{"formula": "3C-SiC", "sg": "F-43m", "case": "Na on Si's site, neutral, 3 unpaired electrons", "xc": "HSE06 (partly with r2SCAN force constants) + T-matrix and Boltzmann transport", "remark": "the same calculation in r2SCAN missed its lab check; leaves out scattering by the defect's spin or reorientation; may not be converged in the phonon mesh; the change in the bonds probably reaches beyond the atoms calculated; rough, as it's largely extrapolated to long waves; from a small supercell, whose images affect the defect strongly", "lattice thermal conductivity (LTC) with 1 × 10^21 defects/cm^3 at T = 300 K [W/(m·K)]": 84.2}